[r2SCAN+rVV10] clean Ru(0001) surface, reaction Ru(tmm)(CO)3 → Ru(tmm)(CO)2* + CO* (Ru(tmm)(CO)3 = tricarbonyl(trimethylenemethane)ruthenium) at a full inhibitor layer of diethyl sulfide (bound by Et2S → C2H5S* + C2H5*; 2.5 per nm²), 1.57 nm² cell (remark: the inhibitors move aside, over an unknown barrier): TS Ru···C distance, shorter reacting contact = 2.49 angstrom, longer forming-or-breaking Ru-C distance at the TS = 2.72 angstrom, transition-state Ru–Ru separation at the reaction centre = 2.73 angstrom